First-principles data

| Formula | Symmetry | Case | measured | Theory | Remark | Result |
|---|---|---|---|---|---|---|
| Sr2MnFeO6 | P4/mmm | +1.5% biaxial strain in the (001) plane | - | DFT-LDA | - | net magnetic moment μ 0.64 Bohr magnetons per atom |
| orthorhombic-I HfO2 | Pbca | - | HfO2 (phase not stated): smallest direct gap = 5.9 eV | HSE06@PBE | - | computed minimum direct band gap 5.884 eV |
| ordered InCl0.5Br0.5 | - | sheet, strained +1% along both in-plane axes | - | GGA-PBEsol | doubtful | VBM depth below vacuum 4.90 eV |
| hexagonal SbVC2 | P63mc, no. 186 | - | - | PET-OMat-S (machine-learned potential) | - | min. optical phonon freq. at Γ (imag. as negative) 52.62 cm⁻¹ |